Task: estimate the transition-state theory on ωB97M-V//r2SCAN+rVV10 result for the etch step (*O)2(*S)SiF + HF(g) + H2O(g) → (*O)(*S)SiF2 + *OH + H2O(g) (HF breaking the Si-O back bond, with H2O as the proton's relay; S in place of one of the site's O neighbours) on α-cristobalite SiO₂(101) with 4.9 Q3 silanols per nm² (1.63 nm² surface cell) (remark: r2SCAN+rVV10 missed its lab check on barriers; the products lie above the transition state).
Answer: log10 of the surface reaction rate constant in s⁻¹ at 25 °C, from the adsorbed state -8.4, log10 of the surface reaction rate constant in s⁻¹ at 250 °C, from the adsorbed state 0.1 and log10 of the surface reaction rate constant in s⁻¹ at 600 °C, from the adsorbed state 4.6

Q: What does transition-state theory on rev-vdW-DF2//r2SCAN+rVV10 give for the reaction C(CH3)3* → H* + CH2C(CH3)2(g) (β-hydride elimination; the group's β H atom goes to a surface Ge atom that is two bonds from its site) at the two atoms of one dimer (Ge-C(CH3)3 and Ge-H) on (001)-(2×1) surface of Si with a Ge surface layer one atom thick, clean away from the reaction site (2.36 nm² surface cell) (remark: not checked against measurements; a spin crossing wasn't calculated; a state with two lone dangling bonds may have a lower, spin-polarized form)?
A: The decadic logarithm of the kinetic constant for passing over the barrier, k in s⁻¹, at 400 °C is 0.9, the decadic logarithm of the kinetic constant for passing over the barrier, k in s⁻¹, at 600 °C is 3.8, the decadic logarithm of the kinetic constant for passing over the barrier, k in s⁻¹, at 800 °C is 5.6 and the decadic logarithm of the kinetic constant for passing over the barrier, k in s⁻¹, at 1000 °C is 6.9.

Task: estimate the transition-state theory on ωB97M-V//r2SCAN+rVV10 with a CCSD(T) cluster correction result for the reaction Ge2H6(g) + H* → GeH3* + GeH4(g) (exchange with a surface group; the molecule's Ge atom gives one of its own H atoms to the leaving group, and takes the surface's) at a surface Si atom at a step's edge on H/Si(001)-(2×1) with unrebonded SB-type steps (4.73 nm² surface cell) (remark: not checked against measurements).
Answer: log10 of the surface reaction rate constant in s⁻¹, starting from the adsorbed state, at 800 °C 5.5 and log10 of the surface reaction rate constant in s⁻¹, starting from the adsorbed state, at 1000 °C 6.7